Simulation summary

Pt7Ni (Fm-3m) by DFT (PBEsol) (remark: without LO-TO splitting) => top zone-centre optical mode 214 1/cm
Ru4Rh2NiAl7 (C2/m), at 6 GPa by HSE06 hybrid DFT => volume per atom 12.5 Å3/atom
Cu4BaAs2 (R-3m, rhombohedral), -0.8% biaxial strain in the (0001) plane by r2SCAN meta-GGA => density of states within about 0.2 eV of the Fermi energy 0.244 states/eV per atom, E_strained − E_unstrained 1.702 meV per atom, average in-plane stress (tensile positive) -1.552 GPa
W2SO5 (P4mm, tetragonal), +2.4% shear strain between [001] and [110] by HSE06 hybrid DFT => calculated minimum direct band gap 1.807 eV, E_strained − E_unstrained 0.215 meV per atom, shear stress σ_s 0.144 GPa
AlAgSiSe4 (I-4, tetragonal) by HSE06 hybrid DFT => m_e* 0.23 m0
NiCo3Ta4 (Amm2, orthorhombic) by r2SCAN meta-GGA => volume per atom 14.0 Å3/atom
PdCoTi6 (I4/mmm, tetragonal) by DFT (PBEsol) => lowest optical phonon frequency at Γ (imaginary shown as negative) 115.0 1/cm
KMgCl3 (Pm-3m) by SevenNet-l3i5 (machine-learned potential) => compression modulus 31 GPa